First-principles data

An O atom (bonded to 1 Ga and 2 Zn; 3.06 Å from the defect) at an O vacancy (charge +2; the missing O was bonded to 1 Ga and 3 Zn; nearest metals Zn at 1.8 Å, Ga at 2.0 Å, Zn at 2.8 Å, Zn at 2.8 Å and In at 3.5 Å) in amorphous InGaZnO4 of low density (5.24 g/cm³) was studied in r²SCAN (remark: not checked against measurements; a learned potential made the glass; includes a lasting rearrangement of the glass; without the cell's charged background, about 0.2 eV higher per unit of positive charge; with the core hole its sign may differ), where its initial-state O 1s binding-energy shift (relative to its element's mean in the defect-free film) equals -0.02 eV and its initial-state O 1s binding-energy shift (relative to the same atom without the defect) equals 0.30 eV. polar orthorhombic (Pca21) HfO2 with La on 6.25% of the cation sites and Mo on 3.12% of the cation sites (stress-free, one quasi-random Hf29La2MoO64 cell, single domain, axis 1 the long one and 3 along the polarization as counted from fluorite) was studied in GGA-PBEsol (remark: not checked against measurements), where its piezoelectric constant e33 equals -1.60 C/m², its piezoelectric constant e31 equals -2.13 C/m², its piezoelectric constant e32 equals -1.58 C/m², its piezoelectric constant e15 equals -0.27 C/m² and its piezoelectric constant e24 equals 0.68 C/m².